DFT results

Calculations on PSe2 in R-3m with LDA yield a calculated bandgap of 0.00 eV.

With r2SCAN, we obtain for Tl2AgSb in Amm2 (at 0.5 GPa) a calculated bandgap of 0.00 eV.